Calculated properties

Compound & Symmetry & System & Method & Remark & Result \\
\hline
BaCaH4 & Pmn2_1 & on the lattice of SrCaH4 & PBEsol+D3(BJ) & - & computed min. direct gap 2.636 eV \\
ZnMn3O7 & R-3 & +2% biaxial strain in the (0001) plane & DFT (PBEsol) & doubtful & harmonic average of the effective mass of holes over crystal directions 4.708 m_0 \\
HfO4Ti & P-4m2 & at 3 GPa & TPSS & doubtful & average electron effective mass 1.10 m_0 \\
MnNiSe2 & R-3m & - & DFT (PBEsol) & doubtful & E_form -0.19 eV per atom \\